Computed values

## free-standing Hf₀.₅Zr₀.₅O₂ slab (parent phase: non-polar orthorhombic Pbcn, orientation: (111), cation layers: 5), 1 HF adsorbed on each side of the slab per 48 Å² cell, Hf and Zr on alternating planes, indexed to a 4.9 × 5.7 × 5.2 Å bulk cell
r2SCAN+rVV10 results
remark: not checked against measurements; it may have no barrier to the lower form; sensitive to the arrangement of H; only metastable
absolute electrostatic potential energy difference between the vacuum regions on either side of the slab: 0.10 eV